Simulation summary

At the hybrid DFT (HSE06) level, Ag₂ZnSnS₄ (silver zinc tin sulfide) (I-42m, #121) shows an average volume per atom of 23.2 Å³ per atom.

At the DFT (r2SCAN) level, ScMoO₄ (P-1, #2) shows an average volume per atom of 11.5 Å³ per atom.

According to DFT (r2SCAN), Mg₂ScO₃ (Immm, #71) has an average volume per atom of 10.1 Å³ per atom.

At the r2SCAN+rVV10 level, Bi₃AsS₃ (P2₁/m, #11) shows an average volume per atom of 27.1 Å³ per atom.

According to DFT (PBEsol), Ho5S7 (C2/m) has an average volume per atom of 21.6 Å³ per atom.

At the DFT (PBEsol) level, HfTi₂ (P6/mmm, #191) shows an average volume per atom of 18.3 Å³ per atom.

At the DFT (r2SCAN) level, TlVS2 (Amm2) shows an average volume per atom of 19.8 Å³ per atom.

At the r2SCAN+U+rVV10 level, n = 3 Ruddlesden–Popper Sr₄Ti₃O₁₀ shows an average volume per atom of 12.6 Å³ per atom.

According to DFT (r2SCAN), LaCuGaGe (Cmcm, #63) has an average volume per atom of 20.0 Å³ per atom.

According to r2SCAN+rVV10, Sc₅SbTe₄ (I4/m, #87) has an average volume per atom of 25.2 Å³ per atom.

According to r2SCAN+U, Na₄NiO₄ (P-1, #2) has an average volume per atom of 12.9 Å³ per atom.

At the DFT (r2SCAN) level, Ti₆Ga₂C (P-3m1, #164) shows an average volume per atom of 15.1 Å³ per atom.

According to r2SCAN+rVV10, LiIn4AlSe8 (P-42m) has an average volume per atom of 27.4 Å³ per atom.

At the DFT (r2SCAN) level, BaRhIn₃Sn (Pmma, #51) shows an average volume per atom of 26.1 Å³ per atom.

At the DFT (r2SCAN) level, U₂Co₃Ge (P6₃/mmc, #194) shows an average volume per atom of 14.6 Å³ per atom.

According to DFT (r2SCAN), CaNdYBeO₅ (Pna2₁, #33) has an average volume per atom of 11.6 Å³ per atom.

At the r2SCAN+rVV10 level, ordered GaSb₀.₇₅P₀.₂₅ (P-43m, #215) shows an average volume per atom of 26.1 Å³ per atom.

According to DFT (r2SCAN), Ca₃Rh₄Ge₄ (I-43m, #217) has an average volume per atom of 19.6 Å³ per atom.

According to r2SCAN+rVV10, Sc₅Ga₂Sb (I4/mcm, #140) has an average volume per atom of 21.3 Å³ per atom.

According to r2SCANh, Sr₃NbO₆ (P2₁/c, #14) has an average volume per atom of 15.2 Å³ per atom.

At the r2SCAN+rVV10 level, Pt₂ZnGa (Fm-3m, #225) shows an average volume per atom of 14.3 Å³ per atom.

According to DFT (LDA), Nb₄H₃Se₂S₆ (P6₃/mmc, #194) has an average volume per atom of 15.3 Å³ per atom.

According to hybrid DFT (HSE06), Ca₃SbCl₃ (Pm-3m, #221) has an average volume per atom of 30.4 Å³ per atom.

At the DFT (r2SCAN) level, Ta₂Nb₂AuC₃ (P6₃/mmc, #194) shows an average volume per atom of 13.0 Å³ per atom.